Computed values

CdMg2S2Se in R3m, no. 160, under 4 GPa / GW (G₀W₀@r2SCAN) / calculated minimum vertical band gap 3.163 eV
AuCu2Zn in P4/mmm, no. 123 / revTPSS / average DOS within approximately ±0.2 eV of the Fermi level 0.302 states/eV per atom / Fermi-surface average of vF 10.03 10⁵ m/s
CaTiPt2Al in I-4m2 / PBEsol+DMFT / maximum long-time d-shell magnetic moment in the paramagnetic phase 0.244 μ_B / maximum instantaneous local moment of a d shell 1.616 μ_B / quasiparticle mass renormalization 1.115
Sc5FeSe6 in P-31m, no. 162 / PET-OMat-S (machine-learned potential) (remark: not the ground state; without LO-TO splitting) / maximum zone-center phonon frequency (no LO-TO splitting) 269 cm-1
C15 YIr2 / HSE06 (remark: without LO-TO splitting) / maximum zone-center phonon frequency (no LO-TO splitting) 217 cm-1
CaAu2AgZn2 in P-3m1, no. 164, -3% biaxial (0001) strain at constant perpendicular cell length / r2SCAN / lowest optical-branch frequency at the BZ center (negative for an imaginary mode) 67.65 cm-1
Cs2HgF5 in P4/mmm, no. 123 / r2SCAN+SOC / volume per atom 23.3 Å3/atom
NiTa in P4/nmm, no. 129 / HSE06 / G_VRH 96.73 GPa / Young's modulus E in the Hill approximation 254.5 GPa / C11 318.1 GPa / C12 194.2 GPa / C13 174.1 GPa / C33 347.5 GPa
LaSeO3F in P-1, no. 2 / r2SCAN / a 4.693 angstrom / b 6.799 angstrom / unit-cell parameter c 7.404 angstrom / density 4.047 g/cm3 / ⟨dNN⟩ 1.911 angstrom / min. F–1NN distance 2.340 angstrom
CaLaIr in I4mm, on the lattice of CaLaNi / r2SCAN / bulk resistivity at room temperature 30.4 μΩ·cm
Sn2GeSi in R3m, no. 160, (0001) biaxial strain, ε = -1.5% / HSE06 / calculated minimum vertical band gap 0.624 eV
MnPt3Ga2 in P-3m1, no. 164 / OFR2 (remark: not the ground state) / net magnetic moment μ 0.67 μB/atom
diindium trisulfide in I41md, no. 109 / HSE06 / a 7.315 angstrom / unit-cell parameter c 11.66 angstrom / density 3.467 g/cm3 / ⟨dNN⟩ 2.432 angstrom / mean In–neighbor distance (4 nearest neighbors) 2.487 angstrom [measured: In2S3 (β, I41/amd): density 4.63 g/cm³ (300 K)]
YCd2SbO6 in R3 / r2SCAN / calculated band gap 2.50 eV
Cs2MoCl5 in P4/mmm, no. 123 / vdW-DF2 (remark: not the ground state) / formation energy from the elements -1.76 eV atom⁻¹
ZrMnCo3Cu in R3m, no. 160 / AM05 / net magnetic moment μ 0.77 μB/atom